Task: estimate the ωB97X-D3(BJ) result for the gas-phase reaction Ru(chd)(CO)2 + Si(OH)2(OSiH3)2 → RuH(OSi(OH)(OSiH3)2)(chd)(CO)2 (second reactant: a molecular model of a geminal silanol; surface modeled: silica; chd: 1,3-cyclohexadiene).
Answer: Hirshfeld charge on the Ru in the first reactant 0.30 e, H-O distance (reacting bond in the second reactant) 0.96 Å and H-O Mayer bond order (reacting bond in the second reactant) 0.93

Task: estimate the ωB97X-D3(BJ) result for the vapor-phase oxidative addition (OA) step RuCl2(CO)2 + H2 → RuH2Cl2(CO)2.
Answer: Hirshfeld charge on the Ru in the first reactant 0.47 e, H-H distance (reacting bond in the second reactant) 0.76 Å and H-H Mayer bond order (reacting bond in the second reactant) 1.00

Q: What does ωB97X-D3(BJ) give for the formation of RuO2(OH)2 from RuO4 and H2 via gas-phase addition?
A: The Hirshfeld charge on the Ru in the first reactant is 1.07 e, the H-H distance (reacting bond in the second reactant) is 0.76 Å and the H-H Mayer bond order (reacting bond in the second reactant) is 1.00.

Q: What does ωB97X-D3(BJ) give for the gas-phase reaction Ru(chd)(CO)2 + Si(CH3)(OSiH3)3 → Ru(Si(OSiH3)3)(CH3)(chd)(CO)2 (second reactant: a molecular model of a methyl; surface modeled: a low-k organosilicate; chd: 1,3-cyclohexadiene)?
A: The Hirshfeld charge on the Ru in the first reactant is 0.30 e, the Si-C distance (reacting bond in the second reactant) is 1.84 Å, the Si-C Mayer bond order (reacting bond in the second reactant) is 1.22 and the Hirshfeld charge on the Si at the reaction site in the second reactant is 0.57 e.

Task: estimate the ωB97X-V result for the gas-phase reaction Ru(C6H6) + Si(OH)3(Si(OH)3) → Ru(Si(OH)3)2(C6H6) (second reactant: a molecular model of an oxygen vacancy, which is an Si-Si bond; surface modeled: silica).
Answer: Hirshfeld charge on the Ru in the first reactant 0.20 e

Q: What does ωB97X-D3(BJ) give for the gas-phase oxidative addition Ru(dmbd)(CO)2 + H2 → RuH2(dmbd)(CO)2 (dmbd: 2,3-dimethylbutadiene)?
A: The Hirshfeld charge on the Ru in the first reactant is 0.30 e, the H-H distance (reacting bond in the second reactant) is 0.76 Å and the H-H Mayer bond order (reacting bond in the second reactant) is 1.00.

Q: What does ωB97X-D3(BJ) give for the gas-phase reaction Ru(chd)(CO)2 + Si(OH)(NH2)3 → RuH(OSi(NH2)3)(chd)(CO)2 (second reactant: a molecular model of a silanol on nitride; surface modeled: silicon nitride; chd: 1,3-cyclohexadiene)?
A: The Hirshfeld charge on the Ru in the first reactant is 0.30 e, the H-O distance (reacting bond in the second reactant) is 0.96 Å and the H-O Mayer bond order (reacting bond in the second reactant) is 0.94.

Task: estimate the ωB97X-D3(BJ) result for the formation of Ru(OH)2F4 from RuOF4 and H2O via gas-phase addition.
Answer: Hirshfeld charge on the Ru in the first reactant 1.00 e, H-O distance (reacting bond in the second reactant) 0.96 Å and H-O Mayer bond order (reacting bond in the second reactant) 1.00

Q: What does ωB97X-D3(BJ) give for the gas-phase oxidative addition Ru(CH3)Cp(CO) + SiH2Cl2 → RuH(SiHCl2)(CH3)Cp(CO)?
A: The Hirshfeld charge on the Ru in the first reactant is 0.32 e, the Si-H distance (reacting bond in the second reactant) is 1.47 Å, the Si-H Mayer bond order (reacting bond in the second reactant) is 0.94 and the Hirshfeld charge on the Si in the second reactant is 0.35 e.

Task: estimate the ωB97X-D3(BJ) result for the gas-phase oxidative addition Ru(CH3)Cp(CO) + Si2H6 → Ru(SiH3)2(CH3)Cp(CO).
Answer: Hirshfeld charge on the Ru in the first reactant 0.32 e, Si-Si distance (reacting bond in the second reactant) 2.33 Å, Si-Si Mayer bond order (reacting bond in the second reactant) 0.95 and Hirshfeld charge on the Si at the reaction site in the second reactant 0.2 e

Q: What does ωB97X-V give for the vapor-phase oxidative addition (OA) step Ru(C6H6) + Si2H6 → Ru(C6H6)(SiH3)2?
A: The Hirshfeld charge on the Ru in the first reactant is 0.20 e.

Task: estimate the ωB97X-D3(BJ) result for the gas-phase reaction Ru(tmm)(CO)2 + SiH(OSiH3)3 → RuH(Si(OSiH3)3)(tmm)(CO)2 (second reactant: a molecular model of a hydride; surface modeled: silica; tmm: trimethylenemethane).
Answer: Hirshfeld charge on the Ru in the first reactant 0.34 e, H-Si distance (reacting bond in the second reactant) 1.47 Å and H-Si Mayer bond order (reacting bond in the second reactant) 0.97